DFT results

Task: estimate the DFT (r2SCAN) result for Cr<sub>3</sub>Sn<sub>2</sub>Se<sub>8</sub> (space group C2/m).
Answer: D(E<sub>F</sub>) with spin-orbit interaction 0.08 per eV per atom

Q: What does DFT (r2SCAN) give for RhPd<sub>2</sub>Pt<sub>5</sub> (space group Fmmm)?
A: The m(Rh) is 1.24 μB and the m(Pd) is 0.36 μB.

Task: estimate the DFT (r2SCAN) result for Pd5Te (space group C2/m).
Answer: reflectance at a wavelength of 450 nm 51 %, reflectance at a wavelength of 550 nm 56 %, reflectance at a wavelength of 633 nm 61 % and reflectance at a wavelength of 650 nm 61 %

Task: estimate the hybrid DFT (HSE06) result for SrCa<sub>7</sub>Mn<sub>6</sub>Cr<sub>2</sub>O<sub>23</sub> (space group P1).
Answer: computed smallest direct gap 1.67 eV